First-principles data

formula & symmetry & case & functional & net p spin on the atom (in its PAW sphere) [electrons] \\
\hline
monoclinic HfO2 & P21/c & Sc on Hf's site next to interstitial H, charge +1, spin 1/2, about C1 symmetry, nucleus: O with 2 Hf at 2.15 to 2.19 Å and 1 Sc at 2.27 Å, with the most spin & hybrid DFT (HSE06) & 0.645 \\
wurtzite aluminium nitride & P63mc, no. 186 & complex formed by aluminum-site silicon and a native nitrogen interstitial, charge +1, spin 1/2, about Cs symmetry, nucleus: N with 1 N at 1.35 Å and 3 Al at 1.88 to 1.96 Å, 1.35 Å from the atom with the most spin & hybrid DFT (HSE06) & 0.220 \\
wurtzite gallium mononitride & P63mc, no. 186 & complex formed by gallium-site iron and nitrogen-site oxygen, charge +1, spin 5/2, about Cs symmetry, nucleus: N with 1 Fe at 1.94 Å and 3 Ga at 1.95 to 1.96 Å, 1.94 Å from the atom with the most spin & hybrid DFT (HSE06) & 0.112 \\